Calculated properties

At the revPBE level, ordered Ge₀.₇₅Si₀.₂₅O₂ in P2/m, monoclinic (uniaxial [001] strain of +1.6%) shows a computed smallest valence-to-conduction band gap at the same k-point of 1.907 eV.
At the SevenNet-0+D3(BJ) (machine-learned potential) level, ordered Ga₀.₂₅Al₀.₇₅N in C2/m, monoclinic ((001) plane strained biaxially by +2%) shows a volume per atom of 10.3 Å³ per atom.
At the DFT (PBEsol) level, Mo₂Ru in Fm3̄m, cubic (P = 3 GPa) shows an average DOS within approximately ±0.2 eV of the Fermi level of 1.034 states/eV per atom and a Fermi-surface average of v_F of 4.632 10⁵ m/s.
At the AM05 level, CdHgSTe in P3m1, trigonal (under uniaxial strain of +2.4% in the [0001] direction, other dimensions fixed) shows an energy relative to the unstrained structure of 4.473 meV atom⁻¹ and an applied uniaxial stress (σ > 0 for tension) of 2.021 GPa.
According to r2SCAN meta-GGA, Sn in Fd3̄m, cubic (P = 8 GPa) has a computed electronic band gap of 0.37 eV. In experiments on Sn (α, Fd-3m) at ambient pressure, the band gap is 0.0 eV (0 K).
At the r2SCAN meta-GGA level, Ge₃Si₂Sn in Cc, monoclinic ((001) plane strained biaxially by +0.75%) shows a volume per atom of 23.7 Å³ per atom.
At the MACE-MPA-0+D3(BJ) (machine-learned potential) level, CN₄Si₂ in Aea2, orthorhombic (under biaxial strain of +2.4% in the (001) plane, other dimensions fixed) shows an energy relative to the unstrained structure of 21.47 meV atom⁻¹ and an average in-plane stress (σ_xx + σ_yy)/2 (tensile > 0) of 10.23 GPa.
According to rSCAN, In3AlAs4 in Pmmm (remark: doubtful: it includes the strain energy of another functional's geometry) has an enthalpy of formation of 0.07 eV/atom.
According to PBE+U, CdO₈V₄ in C2/m, monoclinic has a cell length a of 10.51 Å, a b-axis length of 5.923 Å, a c of 6.568 Å and an angle between the a and c axes of the conventional cell of 122.7 °.
At the DFT (PBEsol) level, AlAs₄Ga₂In in Pm, monoclinic (under uniaxial strain of +2.4% in the [010] direction, other dimensions fixed) (remark: doubtful: the gap is so narrow that the bands may be inverted) shows a CBM effective mass of 0.03 m0.
According to SevenNet-0 (machine-learned potential), ordered In₀.₅Ga₀.₅Sb in P3m1, trigonal ((0001) plane strained biaxially by +1%) has a softest optical mode frequency at q = 0 (negative if unstable) of 41.78 cm^-1.
At the DFT-LDA level, Mg₅O₆Zn in Cm, monoclinic shows a CBM effective mass of 0.32 m0.